Calculated properties

We ran r2SCAN meta-GGA on a neutral Ti vacancy in Heusler Pd2TiSn (space group Fm-3m) (Ti-rich) (remark: Another defect let the crystal relax to a form that is 5 meV per atom lower, so the crystal may be unstable, though in a metal so small a gain may come from the sampling of k-points) and found that its unrelaxed formation energy is 1.47 eV and its change of net moment is 0.0 μB.
We ran r2SCAN meta-GGA on the neutral H vacancy in barium palladium hydride (Ba2PdH4) (space group Pnma) (site 8d at 0.18 0.5 0.66, H-rich) and found that its unrelaxed formation energy is 1.14 eV and its change of net moment is 1 μB.
When the neutral O vacancy in HfBaSi3O9 (space group P-6c2) (site 6k at 0.42 0.28 0.25, O-rich) is calculated with r2SCAN meta-GGA, the unrelaxed formation energy is 6.60 eV and the change of net moment is 0.0 μB.
We ran r2SCAN meta-GGA on the neutral Sb vacancy in copper antimonide (Cu10Sb3) (space group P63/m) (Sb-rich) (remark: ends as Cu on Sb's site beside a vacancy of Cu) and found that its unrelaxed formation energy is 1.41 eV and its change of net moment is 0.0 μB.
We ran r2SCAN meta-GGA on a neutral C vacancy in ErCoC2 (space group Amm2) (C-rich) and found that its unrelaxed formation energy is 2.18 eV and its change of net moment without 4f moments is 0.0 μB.
We ran r2SCAN meta-GGA on the neutral La vacancy in La4MgRu intermetallic (space group F-43m) (site 24f at 0.31 0 0, La-rich) and found that its unrelaxed formation energy is 1.80 eV and its change of net moment is 0.0 μB.
When the neutral Se vacancy in rock-salt YSe (space group Fm-3m) (Se-rich) is calculated with r2SCAN meta-GGA, the unrelaxed formation energy is 4.38 eV.
When the neutral Ag vacancy in Ag2CuN4O12 (space group P-1) (site 2i at 0.06 0.8 0.53, Ag-rich) is calculated with r2SCAN meta-GGA, the unrelaxed formation energy is 1.47 eV and the change of net moment is -1 μB.
When the neutral Ta vacancy in α-Ta5Si3 (space group I4/mcm) (site 4b at 0 0.5 0.25, Ta-rich) is calculated with r2SCAN meta-GGA, the unrelaxed formation energy is 3.19 eV and the change of net moment is 0.0 μB.
We ran r²SCAN+U on the neutral Te vacancy in Y2CoS2O14Te2 (space group P-1) (Te-rich) and found that its unrelaxed formation energy is 9.46 eV and its change of net moment is 0.0 μB.
We ran r2SCAN meta-GGA on a neutral Rb vacancy in Rb2CdP2O7 (space group P21/c) (site 4e at 0.24 0.02 0.39, Rb-rich) and found that its unrelaxed formation energy is 5.56 eV and its change of net moment is 1 μB.
When the neutral P vacancy in tantalum cobalt phosphide (TaCoP) (space group Pnma) (P-rich) is calculated with r2SCAN meta-GGA, the unrelaxed formation energy is 3.47 eV and the change of net moment is -3.5 μB.